[r2SCAN+rVV10] Bi4In15Sb in P4/mmm: d_NN(In–Bi) = 3.29 Å, d_NN(In–In) = 3.29 Å, d_NN(In–Sb) = 3.29 Å
[r2SCAN+rVV10] Li2Cs3I5 in Imm2: mean atoms-in-molecules (AIM) basin volume for Cs = 40.1 Å^3, mean atoms-in-molecules (AIM) basin volume for Li = 4.2 Å^3, mean atoms-in-molecules (AIM) basin volume for I = 55.9 Å^3
[r2SCAN+rVV10] Cu2ZrSe3 in P21/m: number of electrons in occupied 3d states per Cu atom = 9.7, barycentre of the filled part of the Cu 3d band referenced to the valence band edge E_v = -3.00 eV, number of electrons in occupied 4d states per Zr atom = 2.9, number of electrons in occupied 4p states per Se atom = 4.6, barycentre of the filled part of the Se 4p band referenced to the valence band edge E_v = -3.54 eV
[r2SCAN+rVV10] YSmS2Cl2 in Pmm2: in-plane electron effective mass = 1.0 m₀, density of states effective mass for electrons = 1.3 m₀, N_c at 300 K = 3.9e+19 cm^-3, energy separation between the two lowest conduction bands = 0.19 eV, hole eff. mass = 0.55 m₀, hole effective mass parallel to the layers = 0.36 m₀
[r²SCAN] InTaRh2 in Pmmm: real dielectric function ε_1(633 nm) = 4.9, ε″(633 nm) = 19
[HSE] MgBi4O8 in P1: calculated VBM–CBM gap = 2.10 eV
[r²SCAN] ZrIn3S6 in P2_1/m: mean atoms-in-molecules (AIM) basin volume for In = 19.2 Å^3, mean atoms-in-molecules (AIM) basin volume for Zr = 12.9 Å^3, mean atoms-in-molecules (AIM) basin volume for S = 27.3 Å^3
[r²SCAN] SnCu2 in Fd-3m: electric field gradient (EFG) V_zz at copper nuclei = -6.03 ×10²¹ V/m², η_Q(Cu) = 0.00, absolute value of the nuclear quadrupole coupling constant of copper = 32.1 MHz, highest-frequency Cu NQR line = 16.0 MHz, electric field gradient (EFG) V_zz at tin nuclei = 0.00 ×10²¹ V/m²
[r²SCAN] Sn4Gd5 in Pnma: size of the spin moment per gadolinium atom with spin-orbit interaction included = 7.26 μB, total spin moment (SOC included) = 37.88 μB per formula unit
[r2SCAN+rVV10] C16H16O7 in Fdd2: volume per atom = 8.6 A^3/atom
[r²SCAN] L12-ordered Ni3Co: m(Co) = 2.08 μB, m(Ni) = 0.79 μB [observed: Ni3Co (Fm-3m): ordered moment = 1.9 μB (for Co, neutron diffraction), ordered moment = 0.6 μB (for Ni, neutron diffraction)]
[r²SCAN] α-cerium: DOS at the Fermi level = 1.59 per eV per atom
[r2SCAN shifted to the HSE06 gap] BiBSe3O9 in P21/c: long-wavelength limit of the optical refractive index n_∞ = 1.99, electronic dielectric constant = 3.96, n(589 nm) = 2.04, birefringence in the long-wavelength limit = 0.079, double refraction for 589 nm light = 0.086, V_d = 30
[r²SCAN] AuPd2Ca3 in Cmmm: reflectivity (450 nm) = 53 %, reflectivity (550 nm) = 66 %, reflectivity (633 nm) = 75 %, reflectivity (650 nm) = 76 %
[r²SCAN] Pd3SrTe in I4mm: ε″ (interband, 3 eV) = 9.8, ε″ (interband, 5 eV) = 4.6
[r2SCAN+rVV10] Ba3Te2 in R-3m: μ_0M = 0.002 T, spin polarization of the density of states at the Fermi level = 6 %